amorphous Ga2O3, Ga atom (neighbours O at 1.84, 1.89, 1.90 and 1.90 Å; nearest metal Ga at 3.18 Å; 4.49 Å from the defect) at an O vacancy (charge +1; the missing O was bonded to 4 Ga; nearest metals Ga at 1.8 Å, Ga at 2.2 Å, Ga at 2.2 Å, Ga at 2.3 Å and Ga at 3.4 Å) by LAK on r2SCAN geometries (remark: not checked against measurements; a learned potential made the glass; the isotropic part lacks core polarization; this form is never the stable one in HSE06) => a_iso for ⁶⁹Ga 32.2 MHz, ⁶⁹Ga hyperfine tensor eigenvalue closest to zero 30.5 MHz, ⁶⁹Ga hyperfine principal value (intermediate in magnitude) 31.0 MHz, ⁶⁹Ga hyperfine principal value (largest in magnitude) 35.2 MHz
low-density a-InGaZnO4 (ρ = 5.24 g/cm³), Ga atom (neighbours O at 1.82, 1.84, 1.87 and 1.88 Å; nearest metal Ga at 3.08 Å; 4.75 Å from the defect) at an O vacancy (charge +1; the missing O was bonded to 1 Ga and 2 Zn; nearest metals Ga at 1.9 Å, Zn at 2.3 Å, Zn at 2.3 Å, Zn at 3.1 Å and In at 3.7 Å) by r²SCAN (remark: not checked against measurements; a learned potential made the glass; this method's Ga and In couplings were 30 to 70% too small in two measured radicals; the isotropic part lacks core polarization; this form is never the stable one in HSE06) => a_iso for ⁶⁹Ga 117 MHz, ⁶⁹Ga hyperfine tensor eigenvalue closest to zero 113 MHz, ⁶⁹Ga hyperfine principal value (intermediate in magnitude) 113 MHz, ⁶⁹Ga hyperfine principal value (largest in magnitude) 126 MHz